[harmonic transition-state theory on optB88-vdW//rev-vdW-DF2] the reaction CH3CH2I* → CH2CH2I* + H* on Ru(0001) precovered with 1.3 dmbd per nm², 1.59 nm² cell, dmbd: 2,3-dimethylbutadiene (remark: the same calculation in rev-vdW-DF2 missed its lab check on clean surfaces' barriers; any barrier to entering the layer is left out; may be too fast, as any rise to the separated fragments isn't counted; a reactant or product has no intact minimum; further bonds break past the saddle): log10(reaction probability per collision from the gas) at 300 °C, site blocking by the layer ignored = 0.0
[PBE0-D3(BJ)/SMD//B3LYP-D4] Ge-Ge bond scission of the Ge model cluster GeH(OH)2-GeH3 by HF in the presence of H3O⁺ in water, 1 M pre-complexed etchant, +3 explicit H2O, associative route, alternative to the lowest route found (remark: this method missed its lab check; ωB97M-V's barriers for Ge and SiGe are far above those from measured etch rates): largest free energy barrier at 25 °C measured from the reactants or any preceding minimum = 158.9 kJ/mol
[r2SCAN+rVV10] hydroxylated monoclinic ZrO2(-111) surface (4.5 bridging OH/nm²), C atom (bonded to 4 C) of intact adsorbed tBuCOOH, adsorbate coverage of 0.75 per nm² (remark: at best metastable, as a reacted form is lower): shortest C–C bond = 1.52 Å, length of the longest carbon–carbon bond = 1.54 Å, perpendicular height above the outermost heavy atom of the adsorbate-free substrate = 2.9 Å
[PBEsol on HSE06 geometries] β-silicon nitride, silicon-site vanadium, charge 0, spin 1/2, about Cs symmetry, nucleus: V with 4 N at 1.84 to 1.87 Å, part of the defect and with the most spin: atomic spin population (Voronoi partitioning) = 0.905 electrons
[r2SCAN+rVV10] (110)-oriented silicon in which every top surface atom carries one H atom, etch step (*Si)(*SiH)2SiCl + HF(g) → (*Si)(*SiH)SiClF + *SiH2 (HF breaking the Si-Si chain bond), simulation cell of 1.25 nm²: bond length d_Si–F in the product for the bond formed in the reaction = 1.63 Å, bond length d_Si–H in the product for the bond formed in the reaction = 1.51 Å
[r2SCAN+rVV10] α-cristobalite SiO2(101) with 4.9 single silanols per nm², band of the Si-O stretch of O bonded to Hf and Si (mixed with the Hf-O stretch of O bonded to Hf and Si; one mode per cell) at the reacting site after the step Hf-O-H* + Zr(NMe2)4 → Hf-O-Zr(NMe2)3* + HNMe2 (earlier: HfCl4 binds at O-H and loses Cl as HCl, then H2O replaces the grafted group's Cl with OH, releasing HCl (three times)), 1.6 nm² cell (remark: the product may have lower forms): bond length averaged over the stretching bonds = 1.609 Å, Cartesian harmonic force constant k coupling the two atoms along their bond = 26.0 eV/Å², portion of the band attributable to the stated motion = 51 %
[r2SCAN meta-GGA] amorphous GaZnO_x (Ga/Zn = 1/1), O atom (bonded to 1 Ga and 2 Zn; 3.46 Å from the defect) at an O vacancy (charge 0; the missing O was bonded to 1 Ga and 3 Zn; nearest metals Zn at 1.4 Å, Zn at 1.8 Å, Zn at 2.1 Å, Ga at 2.2 Å and Ga at 3.5 Å) (remark: not checked against measurements; a learned potential made the glass; with the core hole its sign may differ): initial-state contribution to the O 1s binding energy shift from the average over O atoms in the defect-free film = -0.12 eV, initial-state chemical shift of the O 1s XPS binding energy from the same atom's defect-free value = 0.28 eV
[r2SCAN meta-GGA] amorphous Ga2O3, Ga atom (bonded to 4 O; 3.43 Å from the defect) (the higher in coupling of 2 such) at an O vacancy with one H 2.4 Å away (charge -1; as H on metal; the missing O was bonded to 4 Ga; the metals nearest to the vacant site are Ga at 1.2 Å, Ga at 1.5 Å, Ga at 3.2 Å, Ga at 3.4 Å and Ga at 3.4 Å) (remark: such values missed their lab check; a learned potential made the glass; metals trap two of the electrons): ⁷¹Ga QCC (C_Q) = 9.6 MHz, asymmetry parameter of the nuclear quadrupole interaction = 0.45
[r2SCAN meta-GGA] non-crystalline In–Ga–Zn oxide with [In]:[Ga]:[Zn] = 2:1:2, O atom (of a hydroxyl; neighbours Zn at 2.06 Å (which has 4 O), In at 2.17 Å (6 O), In at 2.36 Å (4 O); H at 0.993 Å; 0.99 Å from the defect) at interstitial H (charge -1; as a hydroxyl; nearest metals In at 2.6 Å, Zn at 2.6 Å, Zn at 2.6 Å, In at 2.7 Å and In at 2.8 Å) (remark: such values missed their lab check; a learned potential made the glass; it may ionize in a larger cell; metals trap two of the electrons, and in HSE06 such forms are almost never as stable as charge +1): ¹⁷O quadrupole coupling constant (C_Q) = -4.60 MHz, asymmetry parameter of the nuclear quadrupole interaction = 0.66
[ωB97M-V/C-PCM//B3LYP-D4] aqueous-phase scission of the silicon–germanium bond in Si(GeH3)(OH)2-GeH3 (a molecular model for SiGe) by the F⁻ ion, with 2 extra explicit water molecules and 1 M etchant, via an associative route (remark: this method missed its lab check): G(product complex) − G(separated reactants) at 25 °C = -77.9 kJ/mol
[optB88-vdW//rev-vdW-DF2] HCOOH* → COOH* + H* on EtCp-precovered Ir(111) (1.2 EtCp/nm²), in-plane cell area 1.61 nm² (remark: the same calculation in rev-vdW-DF2 missed its lab check on clean surfaces' barriers; the clean surface's cell may differ in width): change in apparent activation energy relative to the clean surface, both measured from the gas phase = 0.00 eV
[PBEsol ΔSCF on r2SCAN+rVV10 geometries] surface-hydroxylated anatase TiO2(001) (4.7 OH_t/nm²), Ti atom (in F3Ti; bonded to 3 F, and to 2 O of the surface) of the adsorbed product of the step O-H* + TiF4 → O-TiF3* + HF, adsorbate coverage of 0.78 per nm² (remark: its lab check passed, but had no case like this; the real surface's full reconstruction is left out; the product may have lower forms; less sure, as electrons probably drifted into a level that the hole pulls down; less sure for a transition metal in a compound): Ti 2p3/2 binding energy shift relative to the substrate peak = 0.64 eV